{"formula": "tetragonal PbTiO3", "sg": "P4mm, no. 99", "case": "vanadium atom occupying a Pb lattice site", "xc": "DD-RSH-CAM", "nearest-neighbor V-O distance (charge state -1) [angstrom]": 2.01, "V displacement from the ideal lattice site, charge state -1 [angstrom]": 0.83}
{"formula": "rhombohedral BaTiO3", "case": "vanadium atom occupying a Ba lattice site", "xc": "r²SCAN", "remark": "this charge state isn't settled", "nearest-neighbor V-O distance (charge state +3) [angstrom]": 1.80, "V displacement from the ideal lattice site, charge state +3 [angstrom]": 1.16, "nearest-neighbor V-O distance (charge state +2) [angstrom]": 1.86, "V displacement from the ideal lattice site, charge state +2 [angstrom]": 1.20, "nearest-neighbor V-O distance (charge state +1) [angstrom]": 1.97, "V displacement from the ideal lattice site, charge state +1 [angstrom]": 1.07}